First-principles data

compound & symmetry & functional & remark & mean electron effective mass [m_e] \\
\hline
ordered FeSi1.25Ge0.75 & C2 & r²SCAN & doubtful & 7.69 \\
BaSrCa4P2Sb2 & I4mm & r²SCAN & - & 0.51 \\